Calculated properties

Pd6PtFe in Cmcm / PET-OMat-S (machine-learned potential) / lowest ω_opt(Γ) (< 0 if imaginary) 60.91 1/cm
In6P2AsSb3 in Pmm2 / PBEsol / lowest ω_opt(Γ) (< 0 if imaginary) 30.76 1/cm
Al2GaBN4 in P-6m2 / MACE-MPA-0+D3(BJ) (machine-learned potential) (remark: doubtful: it relaxed to a cell whose proportions differ from the given one's by over 8%) / lowest ω_opt(Γ) (< 0 if imaginary) -364.0 1/cm
trigonal Te in P3121, +1.5% biaxial strain in the (11-20) plane, other dimensions held / LDA / lowest ω_opt(Γ) (< 0 if imaginary) 77.44 1/cm
VW2TiSi4 in Pmm2 / PET-MAD-S 1.6 (machine-learned potential) (remark: doubtful: it relaxed to a cell whose proportions differ from the given one's by over 8%) / lowest ω_opt(Γ) (< 0 if imaginary) 77.65 1/cm
B2 GaCo in Pm-3m, -4.5% isotropic strain within the (001) plane / PET-MAD-S 1.6 (machine-learned potential) / lowest ω_opt(Γ) (< 0 if imaginary) 243.0 1/cm
InBPSb in Pmm2 / PET-MAD-S 1.6 (machine-learned potential) / lowest ω_opt(Γ) (< 0 if imaginary) 70.70 1/cm
Zn2Hg4S3Te3 in P3m1 / Stillinger-Weber (force field) / lowest ω_opt(Γ) (< 0 if imaginary) 21.75 1/cm
HfTe2 in P-3m1, ε = +2.4% along [0001], all other strain components zero / rev-vdW-DF2 / lowest ω_opt(Γ) (< 0 if imaginary) 87.77 1/cm
hexagonal GaS / vdW-DF-C09 / lowest ω_opt(Γ) (< 0 if imaginary) 34.11 1/cm
MoP in I41md / PBEsol / lowest ω_opt(Γ) (< 0 if imaginary) 154.2 1/cm
LiFeSbO4 in Pnma / PET-OMat-S (machine-learned potential) (remark: not the ground state) / lowest ω_opt(Γ) (< 0 if imaginary) -149.4 1/cm